Calculated properties

SeSiTa2Te (space group #156), +2% uniaxial strain along [1-100] by PBEsol => N(E) within ~0.2 eV of EF 0.276 states/eV per atom
CuV (space group #221), on the lattice of VRu by r2SCAN => N(E) within ~0.2 eV of EF 0.841 states/eV per atom, mean Fermi velocity ⟨vF⟩ 2.027 10⁵ m/s, modulus of rigidity (Hill average) 33.60 GPa, modulus of elasticity (Hill average) 93.61 GPa, elastic modulus C11 156.1 GPa, elastic modulus C12 140.2 GPa
IrMgSn2 (space group #63) by SCAN => N(E) within ~0.2 eV of EF 0.257 states/eV per atom
Al2GaLaZn (space group #107) by r2SCAN => N(E) within ~0.2 eV of EF 0.276 states/eV per atom